Computed values

Crystal & Symmetry & System & measured & Method & Result \\
\hline
orthorhombic SiSn & #51 & - & - & DFT (PBEsol) & a-axis length 4.164 Å; unit-cell edge length b 4.248 Å; unit-cell edge length c 6.036 Å; theoretical density 4.566 g/cm3; average nearest-neighbour interatomic distance 2.511 Å \\
monoclinic hafnium zirconium oxide (HfZr$_2$O$_6$) & #5 & -1.2% axial strain in the [100] direction & - & PBE0@PBE & calculated electronic band gap 6.87 eV \\
tetragonal yttrium manganese iron silicide (Y$_4$MnFe$_3$Si$_4$) & #115 & - & - & PET-OMat-S (machine-learned potential) & bulk modulus 83 GPa \\
rhombohedral niobium bromide (Nb$_3$Br$_8$) & #166 & -1% isotropic strain within the (0001) plane & - & DFT-LDA & E(ε) − E(0) 2.234 meV per atom; mean in-plane stress σ$_∥$ (positive = tensile) -1.395 GPa \\
MgSiN2 & P3m1 & - & - & MACE-MPA-0 (machine-learned potential) & average volume per atom 11.0 Å³/atom \\
beta-HgS & #216 & - & HgS (cinnabar): bulk modulus 19.4 GPa (isothermal, powder XRD) & PET-OMat-S (machine-learned potential) & bulk modulus 47 GPa \\
orthorhombic hafnium chromium titanium nitride (HfCrTiN$_3$) & #44 & - & - & DFT (PBE) & magnetization M 0.33 μB per atom \\
orthorhombic tantalum niobium phosphide (TaNb$_2$P$_3$) & #71 & - & - & WC & near-Fermi-level density of states (DOS, window half-width ≈ 0.2 eV) 0.681 states/eV per atom \\